{"compound": "wurtzite GaN", "space_group": "P63mc", "system": "Si on Ga's site next to interstitial F", "method": "HSE06", "remark": "F_i can rearrange into a lower defect", "pairing energy (positive if bound) for EF at midgap [eV]": 0.48, "pairing energy (positive if bound) for EF at the CBM [eV]": 0.48, "pairing energy (positive if bound) for neutral pair from neutral constituents [eV]": 3.01}
{"compound": "BaSi7P10", "space_group": "P1", "system": "La-on-Ba substitution, in the growth environment that most promotes this defect", "method": "r²SCAN with HSE06 band edges", "energy of defect formation with the Fermi level at the gap centre [eV]": 0.19}